Within LDA, IrO2 (P42/mnm) (+2.4% biaxial strain in the (001) plane, other dimensions held) is found to have a D(E) averaged from about 0.2 eV below to about 0.2 eV above E_F of 0.515 states/eV per atom.